DFT results

1. hydroxylated α-Al2O3(0001) surface with 15.3 bridging OH groups per nm², surface Al atom (bonded to 5 O; 1.4 Å below the adsorbate-free surface's top heavy atom) beside intact adsorbed WOCl4, coverage 0.73 × 10¹⁴ cm⁻²: PBEsol ΔSCF on r2SCAN+rVV10 geometries (remark: its lab check passed, but had no case like this; a bond of the surface opens) Al 2p3/2 relative binding energy (substrate line set to zero) 0.46 eV
2. hydroxylated wurtzite ZnO(0001) (5.6 bridging OH/nm²), Al atom (in C2H6Al; bonded to 2 C, and to 2 O of the surface) of reacted AlMe3 (split into C2H6Al (on O) and CH3 (on Zn)), coverage 0.92 × 10¹⁴ cm⁻²: HSE06 ΔSCF on r2SCAN+rVV10 geometries (remark: not checked against measurements; the slab has an unscreened polarization field; other products may be lower) Al 2p3/2 binding energy shift relative to Al bonded to 3 C in gas-phase trimethylaluminum -3.30 eV
3. surface-hydroxylated anatase TiO2(001) (4.7 OH_t/nm²), Al atom (in C2H6Al; bonded to 2 C, and to 2 O of the surface) of the adsorbed product of the step O-H* + AlMe3 → O-AlMe2* + CH4, coverage 0.78 × 10¹⁴ cm⁻²: r2SCAN ΔSCF on r2SCAN+rVV10 geometries (remark: not checked against measurements; the real surface's full reconstruction is left out; the product may have lower forms) Al 2p3/2 binding energy shift relative to Al bonded to 3 C in gas-phase trimethylaluminum -1.21 eV, initial-state Al 2p3/2 chemical shift relative to Al bonded to 3 C in gaseous trimethylaluminum (AlMe3) 0.15 eV, final-state effect on the Al 2p3/2 core-level binding-energy shift relative to Al bonded to 3 C in gas-phase Al(CH3)3 -1.36 eV
4. α-quartz SiO2(10-10) with 7.6 vicinal OH/nm², Al atom (in C2H6Al; bonded to 2 C, and to 2 O of the surface) of the adsorbed product of the step O-H* + AlMe3 → O-AlMe2* + CH4, coverage 0.76 × 10¹⁴ cm⁻²: HSE06 ΔSCF on r2SCAN+rVV10 geometries (remark: not checked against measurements; the product may have lower forms) Al 2p3/2 binding energy shift relative to Al bonded to 3 C in gas-phase trimethylaluminum -0.45 eV